At the MACE-MPA-0 (machine-learned potential) level, a neutral Ti-on-Ba antisite defect in Ba$_2$O$_6$RuTi [I4/mmm, No. 139] (relative to the pure elements, supercell of 30 atoms) shows an energy of formation of 1.25 eV.
At the rVV10 level, a neutral native Se interstitial in ordered MoS$_{0.25}$Se$_{1.5}$Te$_{0.25}$ [P3m1, No. 156] (relative to the pure elements, supercell of 48 atoms) (remark: doubtful: the cells may differ in a second way, such as a distortion that only some of them made, so their differences needn't come from the stated change) shows an energy of formation of 2.24 eV.
According to HSE, a neutral Mo-on-Zr antisite in ZrMoSeTe3 [P3m1] (24-atom cell, from the pure elements) (remark: doubtful: it includes the strain energy of another functional's geometry) has an energy of formation of 2.61 eV.
According to r²SCAN, a neutral O interstitial in HfN$_7$Zr$_6$ [C2/m, No. 12] (relative to the pure elements, supercell of 28 atoms) has an energy of formation of -0.76 eV.